| Crystal | Space group | Functional | Remark | Cell volume per atom [A^3/atom] |
|---|---|---|---|---|
| AuMn | Pm-3m | BLYP | not the ground state | 17.4 |